First-principles data

LaIr3 (C2/m) was studied in DFT-PBE, where its D(E) averaged from about 0.4 eV below to about 0.4 eV above E<sub>F</sub> equals 0.860 states/eV per atom. A15 Mo<sub>3</sub>Ga was studied in DFT-PBE, where its D(E) averaged from about 0.4 eV below to about 0.4 eV above E<sub>F</sub> equals 0.446 states/eV per atom. Within PW91, a Sb substitutional on Sn in a sheet of TiSnSe<sub>4</sub> (with 25% antimony) is found to have a D(E) averaged from about 0.4 eV below to about 0.4 eV above E<sub>F</sub> of 0.276 states/eV per atom. Hf2Ti2NbN5 (Imm2) was studied in r2SCAN+rVV10, where its D(E) averaged from about 0.4 eV below to about 0.4 eV above E<sub>F</sub> equals 0.419 states/eV per atom. Within WC, W3MoGeSi7 (Pm) is found to have a D(E) averaged from about 0.4 eV below to about 0.4 eV above E<sub>F</sub> of 0.141 states/eV per atom. Li<sub>2</sub>InGa<sub>2</sub>As (P3m1) was studied in DFT-PBEsol, where its D(E) averaged from about 0.4 eV below to about 0.4 eV above E<sub>F</sub> equals 0.260 states/eV per atom. Within DFT-PBE, neutral N in an interstitial position in WGeSi (I4mm) (27 atoms per supercell) is found to have a D(E) averaged from about 0.4 eV below to about 0.4 eV above E<sub>F</sub> of 0.204 states/eV per atom. Mg<sub>3</sub>ZnIn<sub>2</sub> (Amm2) was studied in DFT (r2SCAN), where its D(E) averaged from about 0.4 eV below to about 0.4 eV above E<sub>F</sub> equals 0.361 states/eV per atom and its excess enthalpy over a mechanical mixture of P-6m2 MgIn and P-6m2 MgZn equals 6.803 meV atom⁻¹. Within DFT-PBE, TiMn<sub>2</sub>B<sub>6</sub> (R-3m) is found to have a D(E) averaged from about 0.4 eV below to about 0.4 eV above E<sub>F</sub> of 0.436 states/eV per atom, a degree of spin polarisation around E<sub>F</sub> of 2.46 % and a maximum spin magnetic moment on a single atom of 1.925 Bohr magnetons. A P substitutional on B in YRu<sub>3</sub>B<sub>2</sub> (P6/mmm) (with 8.33% phosphorus) was studied in DFT-PBE, where its D(E) averaged from about 0.4 eV below to about 0.4 eV above E<sub>F</sub> equals 0.620 states/eV per atom. Mo2ZrTiO8 (C222) was studied in DFT-PBEsol, where its D(E) averaged from about 0.4 eV below to about 0.4 eV above E<sub>F</sub> equals 0.447 states/eV per atom, its degree of spin polarisation around E<sub>F</sub> equals 59.70 % and its maximum spin magnetic moment on a single atom equals 1.357 Bohr magnetons. Within optB88-vdW, a neutral Se monovacancy in copper(II) selenide (CuSe) (P4/nmm) (32 atoms per supercell) is found to have a D(E) averaged from about 0.4 eV below to about 0.4 eV above E<sub>F</sub> of 0.681 states/eV per atom.